DFT results

- monoclinic ZrO$_{2}$ [P2$_{1}$/c], vanadium replacing zirconium, 1 in 8: SCAN (remark: doubtful: differences from other cells or methods may come from unequal k-meshes, smearings or other settings) largest atomic spin magnetic moment 0.991 Bohr magnetons
- Y3IrO7 [C2221]: HSE06 hybrid DFT (remark: not the ground state) largest atomic spin magnetic moment 1.312 Bohr magnetons